{"formula": "second intermediate in the aqueous cleavage of the Si-Si bond of Si(OH)3-Si(SiH3)(GeH3)2 (a cluster model of SiGe) by HF2⁻", "case": "3 further explicit waters, etchant at 1 mol/L, associative path; at this point: with the bond broken and a new group on the center", "xc": "ωB97M-V/SMD//B3LYP-D4", "IAO-derived charge of the silicon center [e]": 1.99, "IAO atomic charge on the departing Si atom [e]": -0.46, "bond order (Wiberg) of the new Si–F linkage": 0.62}
{"formula": "beta-Si3N4", "sg": "P6_3/m, no. 176", "case": "Hf-vacancy pair (Hf_{Si}–V_{N}), N site, CN = 3 (Si), d_avg = 1.74 Å, M = 0 μB (q = -1), 1 μB (q = -2), metastable at q = -1", "xc": "HSE", "mass-weighted displacement ΔQ between charge states -1 and -2 [amu^½ Å]": 1.56, "max. atomic displacement, -1/-2 [angstrom]": 0.08}
{"formula": "amorphous SiOC (9 at.% C, no H, modeled as Si42C10O64)", "case": "reaction Si-O + HBr → Si-Br + H-O of one molecule with one Si-O bond, attack at the Si of one SiO3C1 unit, 1.68 Å bond picked for low saddle-point energy, leaving O shared by 2 Si with a bridging angle of 125°", "xc": "transition-state theory on r²SCAN+rVV10", "remark": "not checked against measurements; the glass is a bond-switching model; may be several orders of magnitude too high; no tunnelling or back reaction", "log10 rate coefficient (s⁻¹, molecule already at the bond, 25 °C)": 0.9, "decadic logarithm of the rate in s⁻¹, normalised per bond, with the dissolved molecules in equilibrium with 1 bar of gas at 25 °C": 0.9}
{"formula": "CH2CCHC* → CHCCHC* + H* on Al/Ru-terminated RuAl(110)", "xc": "harmonic transition-state theory on rev-vdW-DF2", "remark": "this method missed its lab check on barriers", "log10(k_1/s⁻¹), forward step, T = 200 °C": 10.0, "log10(k_1/s⁻¹), forward step, T = 300 °C": 10.5, "log10(k_1/s⁻¹), forward step, T = 400 °C": 10.9, "log10 of the reverse rate constant in s⁻¹ at 300 °C, per site at unit coverages": 6.5}
{"formula": "Zr–O bond cleavage in Zr(OH)3-OZr(OH)3 (a cluster model of ZrO2) by HF in aqueous solution", "case": "6 additional explicit waters, etchant concentration 1 mol/L, via initial coordination of the entering group to the metal", "xc": "ωB97M-V/C-PCM//B3LYP-D4", "remark": "this method missed its lab check; the change with temperature is unreliable; the vibrations don't confirm a saddle; the metal has fewer neighbors than in many solids, so may react far more easily than its film; the metal may hold too few waters; ωB97M-V's barriers on metals are below measured ones; forms with a further bridge, which can be much lower, were left out", "log10 k (Eyring, per bond, k in s⁻¹, 80 °C, 1 M etchant)": 2.8}
{"formula": "non-crystalline SiO2 carrying 4.1 OH per nm² of surface", "case": "C atom (in a molecule with no bond to the surface; bonded to H and 2 C; one of 3 alike) of intact adsorbed pyridine, adsorption density 0.69 nm⁻²", "xc": "PBEsol ΔSCF on r²SCAN+rVV10 geometries", "remark": "not checked against measurements; one small patch, and a learned potential made the glass; the surface is metastable, as it has a lower form", "C 1s core-level shift relative to C bonded to H and 2 C in gas-phase pyridine, averaged over 3 such atoms [eV]": -0.29}
{"formula": "cubic Y2O3", "sg": "Ia-3, no. 206", "case": "Ge-H pair (Ge_{Y}–H_{i}), charge -1, spin 1/2, on the Y site with 6 O at a mean 2.28 Å, about C1 symmetry, nucleus: Y with 6 O at 2.13 to 2.37 Å, 3.42 Å from the atom with the most spin", "xc": "r²SCAN on HSE06 geometries", "remark": "this charge is never the stable one; the isotropic part lacks core polarization", "isotropic HFCC of ⁸⁹Y [MHz]": -2.99, "axial component b of the ⁸⁹Y hyperfine tensor (where A∥ = a + 2b) [MHz]": -1.27}
{"formula": "the reaction SiHCl3* → SiHCl2* + Cl* on Si-terminated tetragonal MoSi2(112) precovered with 4.0 PF3 per nm²", "case": "1.24 nm² cell", "xc": "harmonic transition-state theory on r²SCAN+rVV10//rev-vdW-DF2", "remark": "the same calculation in rev-vdW-DF2 missed its lab check on clean surfaces' barriers; an adsorbed state may be short-lived; the layer has a lower arrangement that the search missed; the search may have missed a lower arrangement of the layer; only an estimate, as no saddle converged", "log10(k_1/s⁻¹), forward step, T = 200 °C": 4.0, "log10(k_1/s⁻¹), forward step, T = 300 °C": 5.3, "log10(k_1/s⁻¹), forward step, T = 400 °C": 6.2}
{"formula": "Ca and Hf co-doped wurtzite Al0.67Sc0.33N (4.17% and 4.17% of cation sites, respectively)", "case": "zero pressure, single Al28Sc16Hf2Ca2N48 SQS realization, uniform (no nucleation or domain walls) switching through the layered hexagonal structure", "xc": "r²SCAN", "remark": "the same calculation in r2SCAN+rVV10 missed its lab check; real films switch at far lower fields", "E_c,int from the path's maximum slope, forward direction [MV/cm]": 11.2, "E_c,int from the path's maximum slope, backward direction [MV/cm]": 10.2}
{"formula": "the gas-phase insertion Pt(CH3)3Cp + SiF2 → Pt(SiF2CH3)(CH3)2Cp", "xc": "PW6B95-D3(BJ)//ωB97X-D3(BJ)", "remark": "the same calculation in ωB97M-V missed its lab check on activation energies; spin-contaminated", "Δ‡H at 298 K (singlet PES, referenced to separated reactants) [kJ mol⁻¹]": 82.1}
{"formula": "addition reaction MoOCl4 + HF → Mo(OH)Cl4F in the gas phase", "xc": "ωB97X-D3(BJ)", "Hirshfeld atomic charge q(Mo) in the product [e]": 0.85}
{"formula": "wet-etch cleavage of the Si-C bond of SiF3-CH2NH2 by OH⁻ in water (cluster stand-in for an as-deposited or plasma-exposed low-k film)", "case": "associative attack at 1 molar etchant, with 3 more water molecules included explicitly", "xc": "ωB97M-V/SMD//B3LYP-D4", "remark": "this method missed its lab check", "Gibbs free energy change from the separated reactants to the product complex at 25 °C [kJ mol⁻¹]": -173.4}
{"formula": "pseudomorphic Si0.5Ge0.5/Si(001)", "case": "Ge atom (bonded to 3 Si at 2.37 to 2.41 Å and 1 Ge at 2.44 Å; 3.8 Å from the defect's centre; 4.9 Å into the Si0.5Ge0.5 from the interface) at a Ge vacancy (charge -1; spin moment 1 μB; 2.1 Å into the Si0.5Ge0.5 from the interface) in a stack", "xc": "r²SCAN ΔSCF on HSE06 geometries", "remark": "atoms' shifts narrowly missed their lab check; one small model of the interface; the mean of any spin-split line", "ΔBE (Ge 2p, same atom, with defect minus without) [eV]": -0.31}
{"formula": "Ga3AlP4", "sg": "P-43m, no. 215", "case": "Ag interstitial defect, ordered phase of the alloy", "xc": "r²SCAN with HSE06 band edges", "remark": "a lower state may be missing; less sure for a partly filled d or f shell", "E(+/-) - E_VBM [eV]": 1.88, "E_CBM - E(+/-) [eV]": 0.41}
{"formula": "H_i in a-In-W-O (In:W = 5:1)", "case": "realization no. 5 of the 165-atom cell, electron chemical potential at the CBM, atomic reference ½H2", "xc": "HISS", "remark": "a learned potential made the glass; the activation energy is too high, to judge by measurements on In-Ga-Zn oxides", "E_f + E_m (lowest formation energy, long-range migration barrier), q = +1 [eV]": 0.69}
{"formula": "the reaction Ni(PF3)* → Ni* + PF3* on Ni-terminated δ-Ni2Si(100) (axes b < a < c) precovered with 8.6 SiCl per nm²", "case": "1.05 nm² cell", "xc": "rev-vdW-DF2", "remark": "this method missed its lab check on clean surfaces' barriers; the layer rearranges into a lower form than its reference; the layer has a lower arrangement that the search missed; the layer rearranges into a higher form than its reference, and a lower one may exist", "reverse barrier referenced to the products adsorbed separately [eV]": 0.68}
{"formula": "aqueous-phase Si-O bond breaking of the silylated oxide or low-k film cluster model Si(CH2Cl)(CH3)2-OSiH3 by HF and H3O⁺ together", "case": "with 3 extra waters treated explicitly, 1 mol L⁻¹ preassembled etchant, direct pathway involving no adduct", "xc": "ωB97M-V/SMD//B3LYP-D4", "remark": "this method missed its lab check", "electronic energy of the entrance-channel complex relative to the separated-reactant asymptote [kJ mol⁻¹]": -28.7, "TS ΔE_el vs. isolated reactants (Si-F forming, Si-O breaking, 3 H transfers) [kJ mol⁻¹]": 20.4, "electronic energy of the product complex relative to the isolated reactants [kJ mol⁻¹]": -42.2}
{"formula": "AlN(0001) with 3/4 ML of F (1 ML = one per top-layer Al atom)", "case": "surface Al atom (bonded to 3 N, and to Cl of the adsorbate; 1.7 Å below the adsorbate-free surface's top heavy atom) beside reacted SiMe3Cl (split into C3H9Si (on F) and Cl (on Al)), adsorption density 1.00 nm⁻²", "xc": "HSE06 ΔSCF on r²SCAN+rVV10 geometries", "remark": "its lab check passed, but had no case like this; the slab has an unscreened polarization field; the slab's own field lowers the top's lines by roughly 0.55 eV against the substrate's; its calibration, in a metal, may not carry over; other products may be lower", "BE(Al 2p3/2) relative to E_vac of the surface prior to adsorption (single-line experimental calibration) [eV]": 79.96}
{"formula": "mono-Cl-terminated Si(100)-(2×1) (one Cl bonded to each dimer atom)", "case": "etch step Cl(g) → Cl (on its neighbour Si), with the surface's Si-Si parted (the first reaction of Cl• near the Si-Si dimer bond of (*O)(*Si)(*SiCl)SiCl; O inserted in one of its back bonds), A = 1.18 nm² per surface cell", "xc": "r²SCAN+rVV10", "remark": "not checked against measurements; without the halogen atom's spin-orbit coupling", "reaction energy from the separated reactants to the product [eV]": -1.51}
{"formula": "polar orthorhombic (Pca21) HfO2 with Mg on 6.25% of the cation sites and W on 6.25% of the cation sites", "case": "relaxed lattice parameters and positions (zero stress), one Hf28Mg2W2O64 SQS, no configurational averaging", "xc": "r²SCAN+rVV10", "remark": "not checked against measurements", "Hill-averaged bulk modulus [GPa]": 207, "polycrystalline shear modulus in the Hill approximation [GPa]": 111}
{"formula": "amorphous In-Ga-Zn-O (In:Ga:Zn = 4:2:3)", "case": "O atom (bonded to 2 In and 1 Zn; 3.03 Å from the defect) at an O vacancy holding two H (charge 0; as two H on metals; the missing O was bonded to 1 In, 1 Ga and 2 Zn; nearest metals Ga at 1.6 Å, Zn at 1.9 Å, In at 2.5 Å, Zn at 2.7 Å and Zn at 3.4 Å)", "xc": "r²SCAN", "remark": "such values missed their lab check; a learned potential made the glass", "electric quadrupole coupling constant C_Q of the O-17 nucleus [MHz]": 4.32, "electric field gradient asymmetry parameter": 0.37}
{"formula": "alpha-GaN", "case": "Ge-N pair (Ge_{Ga}–N_{i}), μ_tot(q = +2) = 2 μB, μ_tot(q = +1) = 1 μB", "xc": "HISS + one-dimensional multiphonon theory with HSE06 coupling", "remark": "the pair isn't bound at some charges; from an extrapolated curve; other routes probably dominate; such values missed their lab check badly, and real capture can be far faster", "electron-capture cross section of the +2 charge state at 300 K, direct multiphonon process [cm²]": 5.1e-21}
{"formula": "adsorbed Pd atom (Pd_ad) on free-standing monolayer 1T-PtS2", "xc": "HSE", "remark": "such sites, shapes and spins missed their lab check", "h_Pd above the outer atomic plane (q = 0) [angstrom]": 1.56, "Bader charge on Pd (q = 0) [e]": 0.17, "net spin polarization N_↑ − N_↓ in the -1 charge state [Bohr magnetons]": 1, "nearest-neighbour Pd–S distance in charge state -1 [angstrom]": 2.42, "h_Pd above the outer atomic plane (q = -1) [angstrom]": 1.48, "Bader charge on Pd (q = -1) [e]": 0.12}
{"formula": "single silver adatom at an A-type step, with its square microfacet, on Re(0001)", "xc": "GGA-PBEsol", "energy at the lower step edge relative to the terrace [eV]": -0.593}